Computed values

[LDA] Fe2GaAs [P21], -2% biaxial strain in the (001) plane: first-shell Ga bond distance (max.) = 2.880 Å, (001) out-of-plane strain = 2.137 %